Computed values

HSE gives interstitially incorporated O close to where the SiO$_2$ film meets the 4H-SiC(11-20) substrate (0.0 Å into the amorphous SiO2 from interface 1, bonded to 3 Si at charge +2, bonded to 2 Si at charge -2) (remark: one site in one model; includes a wider rearrangement of the stack; the defect moves or rebonds away from this site; its depth differs with its charge; this method missed its lab check) an effective correlation energy U (charge +1) of -0.65 eV and an effective correlation energy U (charge 0) of 2.83 eV.